Simulation summary

Task: estimate the transition-state theory on optB88-vdW//r²SCAN+rVV10 (no better than guessing on published processes) result for the initial uptake of tricarbonyl(trimethylenemethane)ruthenium after the inhibitor 2,2,6,6-tetramethyl-3,5-heptanedione (enol) (100 Pa; a full layer wherever it stays) on bare Ru(0001) versus methylated amorphous SiO$_{2}$ (SiOCH model) with 2.8 Si-CH$_{3}$ per nm² and 1.4 OH per nm² (precursor at 10 Pa) (remark: r2SCAN+rVV10 missed its lab check on sticking probabilities; first steps on ideal surfaces, not a film's selectivity; one patch of a glass that a learned potential made; the slab may have a lower form; this approach missed its lab check on selectivity; uptake on Ru(0001) is rough; uptake on SiOCH may be too low).
Answer: log10 of the uptake rate on Ru(0001) over that on SiOCH (150 °C) -11.6